Calculated properties

Formula; Symmetry; Method; Electron band mass [m_0]
orthorhombic SeSn; Pnma; DFT-LDA; 0.13